First-principles data

ordered Ga0.5Al0.5N (P3m1, No. 156), (0001) in-plane biaxial strain of +1%
functional: DFT-PBE
energy relative to the unstrained cell: 2.866 meV/atom
mean in-plane stress, positive in tension: 4.101 GPa

α-Ti3AlC2, under uniaxial strain of +3% in the [11-20] direction
functional: PET-MAD-S 1.6 (machine-learned potential)
energy relative to the unstrained cell: 10.06 meV/atom
uniaxial stress, positive in tension: 8.437 GPa